compound & space group & case & method & remark & result \\
\hline
LaGaOSe$_2$ & Pca2$_1$, no. 29 & - & phonons at Γ and the response to a field (r2SCAN) & - & low-frequency dielectric constant used as input to AMSET 15.7; effective phonon energy for polar optical scattering 33 meV \\
Mg-Au-Al compound Mg$_8$Au$_6$Al & R$\bar{3}$, no. 148 & - & DFT (r2SCAN) & - & volume per atom 19.6 Å³ per atom \\
ThBiSb & P4/nmm & - & vdW-DF-cx & - & volume per atom 30.1 Å³ per atom \\
scandium zirconium nitride (Sc$_3$ZrN$_3$) & C2/m, no. 12 & (203) face & DFT (r2SCAN) & - & surface energy per unit area 1.60 J m⁻² \\
LuTiSbO$_6$ & P312, no. 149 & - & DFT (r2SCAN) & - & κ$_{lat}$ along the a axis at 300 K from the phonon Boltzmann equation in r2SCAN 9.09 W m⁻¹ K⁻¹; b-axis lattice thermal conductivity at 300 K from the Boltzmann transport equation with r2SCAN 9.09 W m⁻¹ K⁻¹; phonon thermal conductivity along the c axis at 300 K from r2SCAN Boltzmann transport calculations 8.05 W m⁻¹ K⁻¹; r2SCAN BTE mean free path Λ$_{50}$ at 50% thermal conductivity accumulation at 300 K 56.0 nm; isotopically pure average lattice thermal conductivity at 300 K (r2SCAN, BTE) 8.77 W m⁻¹ K⁻¹; 4ph scattering rate Γ$_{4ph}$ normalised by the total rate for heat-carrying modes at 300 K (BTE with r2SCAN force constants) 4.0 % \\
strontium gallium germanide (Sr$_3$GaGe$_3$) & C2/m, no. 12 & - & DFT (r2SCAN) & - & spectral bandwidth of optical hyperbolicity 0.00 eV; CIELAB chroma C*$_{ab}$ 1; L* 73; a* (redness/greenness) 0.00; b* -1; lowest plasma energy ħω_p over all polarisations 1.10 eV \\
K2SnS3 & P-1 & - & DD-r2SCANH with spin-orbit coupling & - & calculated band gap 4.50 eV \\
ZnGeO$_3$ & Pnma, no. 62 & - & r2SCAN with independent particles and HSE06's gap, where absorption reaches 1 per μm & 0.64 eV above the gap & photon energy at which the absorption coefficient reaches 1 μm⁻¹ 4.65 eV \\